When a (100) slab of tetragonal K2LiScCl6 (potassium lithium scandium chloride) (I4/m, No. 87) (13.8 Å film) is calculated with HISS, the electron affinity is 2.7 eV.